Simulation summary

| Formula | Symmetry | System | Functional | Remark | Result |
|---|---|---|---|---|---|
| iron trigallide (FeGa$_{3}$) | P4$_{2}$/mnm | copper substitutional on gallium ($\mathrm{Cu_{Ga}}$) (3-fold site), 1/24 substitution | N12 | doubtful: the moment doesn't fit the electron count, so bands are partly filled on this k-mesh | total spin magnetic moment of the cell 1.813 μ_B; highest spin magnetic moment among all atomic sites 0.880 μ_B |
| Ba2BiNbO6 | R3 | neutral Nb-on-Ba antisite (site 1 of 2), 30-atom cell | DFT-PBEsol | doubtful | total spin magnetic moment of the cell 0.375 μ_B; highest spin magnetic moment among all atomic sites 0.090 μ_B |
| CsNaPH | P3m1 | calcium substitutional on sodium ($\mathrm{Ca_{Na}}$), 1/9 substitution | r2SCAN+D3(BJ) | - | total spin magnetic moment of the cell 1 μ_B |
| ordered Ge$_{0.5}$Si$_{0.5}$O$_{2}$ | Pmmm | neutral vacant silicon site ($\mathrm{Va_{Si}}$) (site 2 of 2), simulation box of 48 atoms | DFT-r2SCAN | - | total spin magnetic moment of the cell 3.926 μ_B; highest spin magnetic moment among all atomic sites 0.439 μ_B |